Within r2SCAN with HSE06's shift, a-HfLaSiAlOxNy (Hf:La:Si:Al = 59:20:11:10, O:N = 55:45) (remark: a learned potential made the glass) is found to have a theoretical Tauc optical gap of 3.58 eV and a refractive index (633 nm) of 2.284.
non-crystalline Hf25.3Al5.4Nb3O66.3 was studied in r2SCAN with HSE06's shift (remark: a learned potential made the glass), where its theoretical Tauc optical gap equals 4.56 eV and its refractive index (633 nm) equals 2.040.
Within r2SCAN with HSE06's shift, amorphous Hf58Sc42 oxide (remark: a learned potential made the glass) is found to have a theoretical Tauc optical gap of 5.38 eV and a refractive index (633 nm) of 2.088.
Within r2SCAN, a-SiAlBaOxNy (Si:Al:Ba = 62:22:16, O:N = 48:52) (remark: a learned potential made the glass) is found to have a low-frequency dielectric constant of 8.89.
Within r2SCAN+rVV10, amorphous Hf93Si7 oxide (remark: a learned potential made the glass) is found to have a mass density of 8.914 g/cm^3, an elastic modulus (E) of 129 GPa, a mean coordination of the cations of 6.17, a mean nearest-neighbour bond distance of 2.077 Å and a per-atom formation energy of -3.66 eV/atom.
a-Si–C (78 at.% Si and 22 at.% C, 2.225 g/cm3) was studied in r2SCAN+rVV10 (remark: a learned potential made the glass), where its elastic modulus (E) equals 121 GPa, its mean nearest-neighbour bond distance equals 2.192 Å, its per-atom formation energy equals 0.307 eV/atom and its calculated pressure equals -5.4 GPa.
Within r2SCAN with HSE06's shift, a-Si–B–C–N (31 at.% Si, 34 at.% B, 16 at.% C and 19 at.% N, 2.394 g/cm3) (remark: a learned potential made the glass; this method failed a lab check: refractive index) is found to have a refractive index (633 nm) of 3.050.
amorphous Nb11Zr10Te79 oxide was studied in r2SCAN with HSE06's shift (remark: a learned potential made the glass), where its theoretical Tauc optical gap equals 3.62 eV and its refractive index (633 nm) equals 2.197.